Calculated properties

Q: What does LDA give for the (100) surface of YNbSi (P4/nmm) (13.9 Å film)?
A: The electron work function is 3.2 eV.

Task: estimate the MACE-MPA-0 (machine-learned potential) result for Ti3Pt2NiGe3(100) (No. 44) (8.2 Å film).
Answer: γ_surf 1.7 J m⁻²

Task: estimate the MACE-MPA-0 (machine-learned potential) result for HfZn3Ga3 (R-3m).
Answer: Hill-averaged shear modulus G_H 47.49 GPa, E_Hill 121.5 GPa, second-order elastic constant C11 170.7 GPa, second-order elastic constant C12 64.06 GPa, second-order elastic constant C13 53.72 GPa and second-order elastic constant C33 145.9 GPa

Task: estimate the rev-vdW-DF2 result for the (010) surface of PtSeTe (P21/m) (9.8 Å film) (remark: doubtful: it includes the strain energy of another functional's geometry).
Answer: γ_surf 1.0 J m⁻²